compound & symmetry & case & functional & remark & result \\
\hline
WMn2 & P63/mmc & cobalt incorporated on the manganese sublattice (site 1 of 2), 4.17% Co substitution & HSE12 & - & DOS near EF (about ±0.4 eV) 0.615 states/eV per atom \\
Pd4Ag5 & I4/mmm & - & EAM (force field) & - & volume per atom 16 Å³/atom \\
La3IrPt & C2/m & - & MACE-MPA-0 (machine-learned potential) & without LO-TO splitting & ω_max(Γ) 138 cm^-1 \\
ordered Zr0.5Ti0.5PdCuAl & P-4m2 & neutral titanium antisite on the zirconium site, 32 atoms/cell & PBEsol & - & DOS near EF (about ±0.4 eV) 0.474 states/eV per atom \\